Simulation summary

tetragonal Fe$_2$O$_6$W (#136) by r2SCAN+U -> maximum on-site magnetic moment 3.99 Bohr magnetons, J$_s$ 0.00 T, energy gain of the FM state over the most stable alternative spin configuration -96 meV per magnetic atom